Calculated properties

| formula | symmetry | functional | remark | lowest singlet exciton binding energy based on G0W0 quasiparticle energies [eV] |
|---|---|---|---|---|
| ordered Hg$_{0.75}$Zn$_{0.25}$S | P$\bar{4}$3m, No. 215 | the Wannier-Mott model (on r²SCAN's masses and permittivity) | by the Wannier-Mott model | 0.0072 |